ωB97M-V/SMD//B3LYP-D4 with 12 explicit outer waters gives aqueous [NbOF2(OH)2(H2O)]⁻ (octahedral, singlet) a sum of IAO charges on the outer-shell water molecules of -0.12 e. r2SCAN+rVV10 predicts that the band of the rock of CH3 bonded to C (mixed with the rock of CH2 bonded to C and N; the 4th highest in wavenumber of 4 such; 2 modes per cell) at the reacting site after the step Hf(NEtMe)4 → Hf(NEtMe)3* + NEtMe* on bare α-quartz SiO2(0001), closed by siloxane bridges (1.4 nm² supercell) (remark: not checked against measurements; the product may have lower forms) has an absolute IR intensity A per cell (E-field perpendicular to the surface) of 2.4 km/mol. r2SCAN+rVV10 predicts that the band of the symmetric Si-C stretch of CH3 bonded to Si (one mode per cell) at the reacting site after the step SiMe3(NMe2) → SiMe3* + NMe2* on bare (-111) surface of monoclinic HfO<sub>2</sub> (1.3 nm² supercell) (remark: such values missed their lab check in r2SCAN+rVV10; the product may have lower forms) has a harmonic wavenumber of 623 cm⁻¹ and a vibrational wavenumber in the harmonic approximation with hydrogen exchanged for deuterium of 550 cm⁻¹. rev-vdW-DF2 gives cleavage of SiH<sub>3</sub>N(CH<sub>3</sub>)<sub>2</sub>* into N(CH<sub>3</sub>)<sub>2</sub>* and SiH<sub>3</sub>* on IrSi(011) terminated by Si (axis convention b < a < c) (remark: this method missed its lab check; it probably has a faster way to split; only an estimate, as no saddle converged) a transition-state level on the energy profile, with the gas-phase reactant as zero of -1.27 eV. r2SCAN+rVV10 predicts that h-BN-like AlN with 16.7% Y substitution on the cation sublattice, layers constrained to be planar (epitaxially strained to the (0001) plane of the wurtzite phase at -3% biaxial strain, single Al<sub>40</sub>Y<sub>8</sub>N<sub>48</sub> SQS) (remark: not checked against measurements) has a lattice constant a of 3.127 Å and a lattice constant c of 5.553 Å. transition-state theory on ωB97M-V//r2SCAN+rVV10 gives H2 adsorbed on noncrystalline Si<sub>3</sub>N<sub>4</sub> having NH<sub>2</sub> at 4.3 per nm² and NH at 4.3 per nm², plus the surface species produced by Mo(cht)(CO)<sub>3</sub> → Mo(cht)(CO)<sub>2</sub>* + CO (1.16 nm² surface unit cell) (remark: not checked against measurements; one patch of a glass that a learned potential made; the slab has a lower form) a lg(k<sub>des</sub>/s⁻¹), molecular desorption, T = 350 °C of 13.1 and a lg(k<sub>des</sub>/s⁻¹), molecular desorption, T = 450 °C of 13.1. r2SCAN meta-GGA predicts that a Zn atom (bonded to 4 O and 1 H; to 4 O without the defect; 1.69 Å from the defect) at interstitial H (charge -1; as H on metal; nearest metals Zn at 1.6 Å, Zn at 1.7 Å, Ga at 2.7 Å, In at 2.9 Å and In at 3.3 Å) in a-InGaZnO<sub>4</sub> (cooling rate 3 K/ps) (remark: such values missed their lab check; a learned potential made the glass; usually not the lowest form at this charge) has a ⁶⁷Zn NMR quadrupolar coupling parameter C_Q of 19.6 MHz and an asymmetry parameter η of the electric field gradient tensor of 0.33. transition-state theory on RPBE//r2SCAN+rVV10 predicts that the reaction GeH4(g) → GeH3* + H* (dissociative adsorption) at the two atoms of one dimer (bare Ge and bare Ge) on otherwise H-covered Si(001)-2×1 (2.36 nm² cell) (remark: r2SCAN+rVV10 missed its lab check on barriers) has a base-10 logarithm of the per-site rate (s⁻¹, per free site) of barrier crossing from the gas at 1 Torr and 400 °C of -2.4, a base-10 logarithm of the per-site rate (s⁻¹, per free site) of barrier crossing from the gas at 1 Torr and 600 °C of -1.1, a base-10 logarithm of the per-site rate (s⁻¹, per free site) of barrier crossing from the gas at 1 Torr and 800 °C of -0.2 and a base-10 logarithm of the per-site rate (s⁻¹, per free site) of barrier crossing from the gas at 1 Torr and 1000 °C of 0.4. r2SCAN-D4//ωB97X-D3(BJ) predicts that gaseous GeMe3(OMe) (name: methoxytrimethylgermane) (remark: not checked against measurements) has a vertical ionization potential of 8.91 eV and an adiabatic ionization potential of 8.60 eV. scalar-relativistic CCSD(T) predicts that an isolated neutral Ca–In atom pair (lowest-lying state found, measured from the free-atom dissociation limit) (remark: not checked against measurements) has an interaction energy at a separation of 2.2 Å of 2.563 eV, an interaction energy at a separation of 2.4 Å of 1.292 eV, an interaction energy at a separation of 2.6 Å of 0.533 eV and an interaction energy at a separation of 2.8 Å of 0.008 eV. TASK gives interstitial H near the SiO<sub>2</sub>/Si<sub>0.75</sub>Ge<sub>0.25</sub>(001) interface, with the Si<sub>0.75</sub>Ge<sub>0.25</sub> strained to Si (1.0 Å into the Si0.75Ge0.25 from interface 2, bonded to 1 O at charge +1, bonded to 1 Si at charge -1) (remark: one site in one model; shallow levels aren't counted; its depth differs with its charge) a stable charge state at the VBM of Si<sub>0.75</sub>Ge<sub>0.25</sub> of 1 e and a stable charge state at the CBM of Si<sub>0.75</sub>Ge<sub>0.25</sub> of -1 e. HSE06 hybrid DFT predicts that Ga on Si's site next to Ga on Si's site in diamond cubic Si (Fd-3m) (charge -1, spin 1/2, about D3d symmetry, nucleus: Si with 4 Si at 2.36 Å, 4.39 Å from the atom with the most spin, mean of 6 alike) (remark: the isotropic part lacks core polarization) has an isotropic HFCC of ²⁹Si of 1.90 MHz and an axial spin-dipolar term b of the ²⁹Si A-tensor (A∥ = a<sub>iso</sub> + 2b) of -0.19 MHz.